magnesium mercury cadmium selenide (MgHg2Cd2Se5) [C2] by r2SCAN+rVV10 → formation energy -0.66 eV/atom
Ag4In3GaSe8O32 [C2/m] by r2SCANh → formation energy -0.89 eV/atom
lithium boride (LiB6) [Pm-3m] by r2SCAN → formation energy -0.01 eV/atom
BiSb2Te3 [P-3m1] by LDA → formation energy -0.13 eV/atom